Calculated properties

HSE06 gives Cs2PbBrI3 (Immm) (-0.8% biaxial strain in the (001) plane) a calculated min. direct gap of 2.420 eV.